DFT results

1. LaGa0.75In0.25O3/KNbO3 on SrTiO3(001): a dielectric-dependent hybrid + SOC hole barrier from the first layer into the second 0.051 eV, calculated first layer's gap 5.604 eV, calculated second layer's gap 2.983 eV
2. GaSb/CdSTe (37.5% Te) heterostructure, coherently strained to (110)-oriented InAs: HSE06 + SOC hole barrier from the first layer into the second 1.220 eV, calculated first layer's gap 0.619 eV, calculated second layer's gap 1.286 eV